r2SCAN run on amorphous InGaZnO4 of low density (4.75 g/cm³), In atom (bonded to 5 O; to 4 O without the defect; 2.72 Å from the defect) at interstitial H (charge -1; as a hydroxyl; nearest metals Zn at 2.4 Å, In at 2.7 Å, Ga at 3.0 Å, Zn at 3.4 Å and Zn at 4.0 Å) (remark: such values missed their lab check, which had only other elements; a learned potential made the glass; metals trap two of the electrons, and in HSE06 such forms are almost never as stable as charge +1; includes a lasting rearrangement of the glass) finished: ¹¹⁵In quadrupole coupling C_Q (eQV_zz/h) = -158 MHz, η (EFG) = 0.86